Simulation summary

Task: estimate the LC-ωPBE-D3(BJ)/SMD//B3LYP-D4 result for aqueous-phase B–O hydrolysis of the borosilicate glass model B(OH)2–OSi(OH)3 with H3O⁺ as the acid (1 M etchant, 4 more waters treated explicitly, associative channel) (remark: this method missed its lab check; probably too high, as the hydronium must stay beside the bond).
Answer: Gibbs free energy barrier at 25 °C (largest rise from the reactants or any preceding minimum) 65.8 kJ mol⁻¹ and log₁₀(k_TST/s⁻¹) per bond (25 °C, [etchant] = 1 M) 1.3

Q: What does HSE06 on r2SCAN geometries give for heavily carbon-doped BAs (F-43m, 1.1×10²¹ dopant atoms/cm³ on 3.12% of the boron sites) (periodic neutral impurities, r2SCAN lattice of the undoped host, spin-orbit coupling neglected) (remark: this method missed its lab check)?
A: The rigid-band electron optical effective mass of the undoped host at equal carrier density is 0.368 m_e and the bare plasma frequency ωp of the pristine host under rigid-band n-type doping to the same carrier density is 2.07 eV.

Q: What does DLPNO-CCSD(T)/CBS//B3LYP-D4 plus ωB97M-V/SMD solvation give for the aqueous cleavage of the Si-H bond of Si(SiH3)3-H (a cluster model of silicon) by F⁻ (no further explicit waters, etchant at 1 mol/L, associative path) (remark: this method missed its lab check; no saddle was found, so a constrained structure stands in for it; in ωB97M-V/SMD it lies below a neighboring minimum, so is no barrier from that side; with so few waters the separated reactants lie too high, so the etchant seems too reactive)?
A: The relative free energy of TS2 at 25 °C (Si-H cleavage, separated reactants taken as zero) is 69.5 kJ mol⁻¹.

Task: estimate the r2SCAN+rVV10 result for tetragonal SrTiO3(001) with a SrO top layer, initially bare, after 2.5 HCl per nm² are adsorbed (surface area of 1.21 nm² per cell).
Answer: mean Bader charge of added Cl bonded to 2 Sr -0.80 e and d(Cl-Sr), mean for added Cl bonded to 2 Sr 2.949 angstrom

Task: estimate the RPBE on r2SCAN geometries result for Fe migration by the vacancy mechanism in Ta2AlC (space group P63/mmc) (on Al's site, paired with a vacancy of Al) (remark: not checked against measurements; activation energies built on it missed their lab check).
Answer: activation energy for migration within the (001) plane 0.79 eV and highest transition-state energy among the impurity hops, referenced to the ground-state impurity–vacancy complex 0.79 eV

Q: What does r2SCAN+rVV10 give for CH4 on GaN(10-10) with each top-layer Ga capped by one F and each top-layer N by one H (adsorbed as the whole molecule, 1.01 per square nanometre)?
A: The deformation energy of the substrate is 0.00 eV, the energy cost of distorting the adsorbate from its free geometry to its adsorbed geometry is 0.01 eV, the interaction energy (E_int) of the distorted fragments, adsorbate and surface is -0.25 eV, the nonlocal vdW term of the adsorption energy is -0.12 eV, the zero-point energy change upon adsorption (ΔZPE) is 0.04 eV and the highest harmonic wavenumber of the adsorbate is 3142 cm-1.

Task: estimate the r2SCAN+rVV10 result for monoclinic (P21/c) Hf0.25Zr0.75O2 with Ba on 3.12% of the cation sites and compensating vacancies on 1.56% of the O sites (stress-free, one quasi-random Zr24Hf7BaO63 cell) (remark: not checked against measurements).
Answer: polycrystalline bulk modulus in the Hill approximation 164 GPa and shear modulus G (VRH) 92 GPa

Q: What does r2SCAN give for an O atom (bonded to 2 In and 2 Zn; 3.65 Å from the defect) at interstitial H (charge -1; as H on metal; nearest metals Zn at 1.7 Å, Zn at 1.8 Å, In at 2.9 Å, Zn at 3.0 Å and Zn at 3.2 Å) in amorphous In-Zn-O with In:Zn = 1:2 (remark: such values missed their lab check; a learned potential made the glass; usually not the lowest form at this charge)?
A: The ¹⁷O quadrupolar coupling constant C_Q is 1.64 MHz and the ηQ is 0.16.

Task: estimate the RPBE-D3//r2SCAN+rVV10 result for SiMe3(NHSiMe3) adsorbed on chlorinated rutile TiO2(110), with 2.6 terminal Cl and 2.6 bridging Cl per nm² (coverage 0.87 per nm², intact) (remark: not checked against measurements; depends on the slab's thickness).
Answer: binding energy to the surface (negative if bound) -0.92 eV

Q: What does RPBE give for isolated Pt_ad on Ir(111) (biaxial tension, ε = 3%) (remark: the same calculation in r2SCAN+rVV10 missed its lab check on metal adatoms)?
A: The adsorption energy referenced to the isolated gas-phase atom (negative if bound) is -4.399 eV.

Task: estimate the r2SCAN+rVV10 result for the band of the O-H stretch of weakly hydrogen-bonded OH bonded to Si (2 modes per cell) at the reacting site before the step B-O-H* + HfCl4 → B-O-HfCl3* + HCl (earlier: BCl3 binds at O-H and loses Cl as HCl, then H2O replaces the grafted group's Cl with OH, releasing HCl (twice)) on α-cristobalite SiO2(101) surface with 4.9 single silanol groups per nm² (in-plane cell area of 1.6 nm²) (remark: not checked against measurements).
Answer: per-cell infrared absorption intensity for light polarized normal to the surface 8.8 km/mol

Q: What does r2SCAN give for Mg on Al's site next to N on O's site in rhombohedral LaAlO3 (space group R-3c) (charge +4, C1 symmetry, local vibrational mode: the 3rd highest of 4 found about its light atoms, mostly of atoms other than the defect's N and Mg) (remark: its lab check passed, but had no case like this)?
A: The harmonic vibrational wavenumber is 823 cm-1 and the harmonic wavenumber after ¹⁴N → ¹⁵N isotopic substitution at the defect N atom is 820 cm-1.